crystal & case & method & remark & core-level As 3d5/2 binding energy (from the vacuum level of the adsorbate-free surface, calibrated to one measured line) [eV] \\
\hline
bare InAs (110) substrate & surface As atom (bonded to 3 In, and to In of the adsorbate; 0.3 Å below the adsorbate-free surface's top heavy atom) beside the adsorbed product of the step InMe3 → InMe2* + Me*, surface concentration Γ = 0.64 nm⁻² & PBEsol ΔSCF on r²SCAN+rVV10 geometries & its lab check passed, but had no case like this; its calibration, in a metal, may not carry over; the product may have lower forms & 45.58 \\